Crystal & Symmetry & System & Method & Remark & Result \\
\hline
2H-phase MoS2 (P63/mmc) with 3.12% V-for-Mo substitution (dopant concentration 5.8×10²⁰ cm⁻³) & - & layered bulk, periodic dopants (q = 0), undoped r2SCAN+rVV10 cell, w/o SOC & TASK on r2SCAN+rVV10 geometries & the same calculation in HSE06 missed its lab check & optical effective mass of the undoped host at the same hole concentration in the rigid-band approximation 0.811 m₀; unscreened plasma energy of the undoped host in the rigid-band approximation at the same hole concentration 0.990 eV \\
aqueous [Ba(H2SiO4)(H2O)8] complex & - & distorted capped square antiprismatic, singlet, ligand bound by 1 O, protonated at O ×2; ligand, in any protonation state: silicate & B3LYP-D4/C-PCM with no outer waters & - & largest harmonic wavenumber 3851 cm⁻¹ \\
elementary step AlI3* → AlI2* + I* on RhAl(110) (Al/Rh termination, Cl precoverage 5.9 nm⁻²) & - & 1.01 nm² of surface per periodic cell & rev-vdW-DF2 & this method missed its lab check on clean surfaces' barriers; the saddle has no imaginary mode on a rigid slab & apparent activation energy relative to the gas-phase reactant -1.66 eV \\
Be-doped monoclinic HfO2 (P21/c) with Be on 3.12% of cation sites and charge-compensating vacancies on 1.56% of O sites & - & in-plane cell vectors of the polar phase's (111) plane scaled by +2% biaxial strain, own orientation of lowest energy, one special quasi-random Hf31BeO63 cell & DFT (LDA) & not checked against measurements & relative energy with respect to the ferroelectric Pca2_1 film -25.3 meV per formula unit \\
Mo(110) (clean surface) & - & Si atom (in C2H6NSi; bonded to N, and to 3 Mo of the surface) of reacted SiH3(NMe2) (split into C2H6NSi (on Mo) and 3 × H (on Mo)), surface concentration Γ = 0.89 nm⁻² & r2SCAN ΔSCF on r2SCAN+rVV10 geometries & its lab check passed, but had no case like this; other products may be lower & Si 2p3/2 binding energy (referenced to the Fermi level, calibrated to one measured line) 99.08 eV \\
In-Ga-Zn oxide (amorphous, 1:4:1 metal atomic ratio) & - & H atom (neighbours In at 1.83 Å (which has 5 O); nearest O at 2.69 and 2.75 Å) at an O vacancy holding one H (charge 0; as H on metal; the missing O was bonded to 1 In, 1 Ga and 1 Zn; nearest metals Zn at 2.3 Å, Ga at 2.4 Å, In at 2.6 Å, Ga at 2.9 Å and Zn at 3.1 Å) & HSE06 on r2SCAN geometries & a learned potential made the glass; this form is never the stable one in HSE06 & atomic s spin population ρ_s in the PAW sphere 0.003 electrons \\
alpha-Ta & - & Va(Ta)–In(Ta) center, in the energetically most favorable arrangement on its migration route & RPBE & a rival form or path lies close; the same calculation in PBEsol missed its lab check & relaxation volume -4.8 Å³ \\
ordered Hf0.5Zr0.5O2 & No. 7 & Ta(Hf)–Sc(Hf) center, polar orthorhombic phase, Hf and Zr in alternate (001) planes, charge +1, spin 1/2, about C1 symmetry, nucleus: O with 2 Zr at 2.04 to 2.15 Å and 1 Hf at 2.15 Å, 2.76 Å from the atom with the most spin & r2SCAN on HSE06 geometries & - & ¹⁷O quadrupole coupling constant 2.02 MHz; spin density integrated over the atom's Voronoi cell 0.027 electrons \\
monoclinic ZrO2 & No. 14 & Va(O)–Sr(Zr) center, charge -1, spin 1/2, on the O site with 3 Zr at a mean 2.09 Å, about C1 symmetry, nucleus: O with 4 Zr at 2.17 to 2.33 Å, 2.18 Å from the atom with the most spin & DFT-HSE06 & - & local p-channel spin population (PAW-sphere projection) 0.015 electrons \\
the reaction RhCp(CO)2(g) + 29/6 O3(g) → Rh(s) + 7 CO2(g) + 5/2 H2O(g) & - & - & rev-vdW-DF2 & this method missed its lab check, putting depositions too far uphill & electronic contribution to the reaction energy -37.78 eV; reaction free energy at 200 °C with each gas at 1 bar -39.69 eV; reaction free energy at 300 °C with each gas at 1 bar -40.14 eV; reaction free energy at 400 °C with each gas at 1 bar -40.58 eV \\
amorphous ternary oxide containing indium and gallium in a mole ratio of 1 to 2 & - & Ga atom (bonded to 5 O; 3.50 Å from the defect) at an O vacancy holding one H (charge +1; as H on metal; the missing O was bonded to 2 In and 2 Ga; nearest metals Ga at 1.9 Å, In at 2.1 Å, In at 2.3 Å, Ga at 2.5 Å and Ga at 3.7 Å) & DFT-r2SCAN & such values missed their lab check; a learned potential made the glass; the structure isn't a minimum in HSE06 & C_Q(⁷¹Ga) -16.1 MHz; EFG tensor asymmetry 0.81 \\
Ir(111) with one fcc-bound O atom per four top-layer Ir atoms (2×2 periodicity) & - & Ti atom (bonded to 4 Br, and to O and Ir of the surface) of intact adsorbed TiBr4, surface concentration Γ = 0.98 nm⁻² & PBEsol ΔSCF on r2SCAN+rVV10 geometries & not checked against measurements; at best metastable, as a reacted form is lower; a bond of the surface opens; less sure for a transition metal in a compound & work-function-corrected Ti 2p3/2 binding energy shift vs. Ti with 4 bonded Br neighbours in TiBr4 vapour (Φ of the adsorbate-free surface added) -2.80 eV \\